HSE06 ΔSCF on r²SCAN geometries run on low-density a-InGaZnO₄ model with ρ = 4.75 g·cm⁻³, Ga atom (neighbours O at 1.84, 1.85 and 1.86 Å; H at 1.59 Å; nearest metal Zn at 2.88 Å; 1.59 Å from the defect) at an O vacancy holding one H (charge -1; as H on metal; the missing O was bonded to 1 In and 2 Ga; nearest metals Ga at 1.6 Å, Ga at 1.8 Å, In at 2.3 Å, Zn at 3.2 Å and Zn at 3.2 Å) (remark: not checked against measurements; a learned potential made the glass; metals trap two of the electrons, and in HSE06 such forms are almost never as stable as charge +1; without the cell's charged background, about 0.2 eV higher per unit of positive charge) finished: Ga 2p core-level binding energy shift relative to the Ga average in the defect-free film = -0.31 eV